Computed values

Compound  Case  Theory  Remark  Result
isolated neutral Ag–Au diatomic system  energetically lowest electronic state obtained  scalar-relativistic r²SCAN  -  highest occupied orbital energy (0.9 Å apart) -6.65 eV; highest occupied orbital energy (1 Å apart) -5.68 eV; highest occupied orbital energy (1.1 Å apart) -4.98 eV; highest occupied orbital energy (1.2 Å apart) -4.85 eV; highest occupied orbital energy (1.3 Å apart) -4.61 eV; highest occupied orbital energy (1.4 Å apart) -4.54 eV
perovskite SrTiO3:Zr (6 Zr_Ti per 8 f.u.)  one SQS realization, zero-stress geometry, s.g. P21, a ≤ b ≤ c in pseudocubic notation  LDA  not checked against measurements  lattice constant a 4.003 Å; lattice constant b 4.009 Å; lattice constant c 4.015 Å; volume per formula unit 64.43 Å³; mean bond angle at the anions that join octahedra 157.3 degrees; largest deviation of a cell angle from 90° 0.2 degrees
a-InGaZnO (In:Ga:Zn = 2:2:1)  Ga atom (bonded to 4 O; 2.87 Å from the defect) at interstitial H (charge +1; as a hydroxyl; nearest metals Ga at 2.4 Å, Zn at 2.5 Å, Ga at 2.5 Å, Ga at 2.8 Å and In at 2.9 Å)  HSE06 on r²SCAN geometries  such values missed their lab check; a learned potential made the glass; includes a lasting rearrangement of the glass  quadrupole coupling C_Q of ⁷¹Ga 11.2 MHz
low-density amorphous InGaZnO4 (5.24 g/cm³)  O atom (neighbours Ga at 1.80 Å (which has 4 O), Ga at 1.94 Å (5 O), Zn at 1.99 Å (3 O); 3.05 Å from the defect) at interstitial H (charge -1; as H on metal; nearest metals Zn at 1.7 Å, Zn at 1.8 Å, Zn at 3.5 Å, Ga at 3.6 Å and In at 3.7 Å)  LAK ΔSCF on r²SCAN geometries  not checked against measurements; a learned potential made the glass; usually not the lowest form at this charge; includes a lasting rearrangement of the glass; without the cell's charged background, about 0.2 eV higher per unit of positive charge  core-level O 1s binding-energy shift (relative to its element's mean in the defect-free film) -0.27 eV
CH3C(CH2)OH adsorbed on Ru(10-11)  -  detailed balance with unit sticking on rev-vdW-DF2  this method missed its lab check on binding energies  log10 of the desorption rate constant in s⁻¹ (200 °C) -0.3; log10 of the desorption rate constant in s⁻¹ (300 °C) 2.9; log10 of the desorption rate constant in s⁻¹ (400 °C) 5.1
amorphous In-Ga-Zn oxide (In:Ga:Zn = 1:1:2)  O atom (bonded to 2 Ga and 1 Zn; 3.85 Å from the defect) at an O vacancy holding one H (charge -1; as H on metal; the missing O was bonded to 2 In and 2 Zn; nearest metals In at 1.7 Å, Zn at 1.9 Å, Zn at 2.0 Å, Zn at 2.6 Å and Zn at 3.3 Å)  r2SCAN  such values missed their lab check; a learned potential made the glass; it may ionize in a larger cell; metals trap two of the electrons, and in HSE06 such forms are almost never as stable as charge +1; includes a lasting rearrangement of the glass  quadrupole coupling C_Q of ¹⁷O -4.27 MHz; field-gradient asymmetry η 0.52
a-InGaZnO (In:Ga:Zn = 2:1:3)  O atom (bonded to 3 In and 1 Zn; 2.91 Å from the defect) at interstitial H (charge -1; as a hydroxyl; nearest metals Zn at 2.4 Å, Ga at 2.5 Å, In at 2.7 Å, In at 2.7 Å and In at 2.7 Å)  r2SCAN  such values missed their lab check; a learned potential made the glass; metals trap two of the electrons, and in HSE06 such forms are almost never as stable as charge +1; includes a lasting rearrangement of the glass  quadrupole coupling C_Q of ¹⁷O 2.88 MHz; field-gradient asymmetry η 0.07
Si(111), with one H on each top Si atom  etch step (*Si)GeF3 + HCl(g) → *SiH + GeClF3(g) (HCl breaking the last Ge-Si back bond), 1.15 nm² cell  HSE06-D3(BJ)//r²SCAN+rVV10 with a CCSD(T) cluster correction  not checked against measurements  adsorption energy before reaction (negative if bound) -0.25 eV; reaction energy (from the separated reactants to the separated products) 0.22 eV; reaction energy (from the separated reactants to the adsorbed products, before desorption) -0.03 eV; desorption energy of the gaseous product 0.25 eV
gas-phase dissociation IrCp(CO)(NH3)⁺ → Ir(CO)(NH3) + Cp⁺  -  ωB97M-V//ωB97X-D3(BJ)  not checked against measurements  dissociation energy at 0 K 5.24 eV
regular network O atom close to the interface of amorphous Al2O3 on amorphous InGaZn4O7  3.0 Å into the amorphous Al2O3 from interface 2, total charge +1, reaction: O-H → H on another O, sought towards the channel's middle  r²SCAN + harmonic transition-state theory  one path at one site in one model; only H's modes are counted; no tunnelling; not checked against measurements  kinetic isotope effect on the reverse rate, hydrogen over deuterium (at 125 °C) 3.7; kinetic isotope effect on the reverse rate, hydrogen over deuterium (at 400 °C) 2.4
CH3 on the methylcyclopentadienyl-modified Ir(111) slab (initial MeCp surface density 1.9 per nm²)  in-plane cell area 1.61 nm²  rev-vdW-DF2  -  shortest bond from adsorbate C to surface Ir 2.12 Å; C-H bond length within the adsorbate 1.10 Å
gaseous Cu(PH3)  name: (phosphine)copper  PBE0-D3(BJ)//ωB97X-D3(BJ)  not checked against measurements  vertical ionization energy 5.95 eV; adiabatic ionization energy 5.88 eV; vertical electron affinity 0.36 eV; adiabatic electron affinity (the anion is in loosely held pieces) 0.81 eV; anion vertical detachment energy (the anion is in loosely held pieces) 1.24 eV